DFT results

Al₃BN₄ (space group Cmc2₁, no. 36), Zn_Al defect (site 2 of 2), 1 out of 18 by r2SCAN → total spin moment m_s of the cell 1 μB, largest atomic spin magnetic moment 0.125 μB
palladium monosilicide, (100) slab, ~11 Å thick, outermost Si replaced by Ge by r2SCAN → work function Φ 4.80 eV
GePd₆Si₂ (space group P3, no. 143), V_Si× defect (site 1 of 2), supercell of 27 atoms by r2SCAN → density of states within about 0.4 eV of the Fermi energy 0.321 states/eV per atom
ordered CdSe₀.₅Te₀.₅ (100) (space group P4/nmm, no. 129), 8.3 Å thick by PBEsol → surface energy per unit area 0.18 J/m^2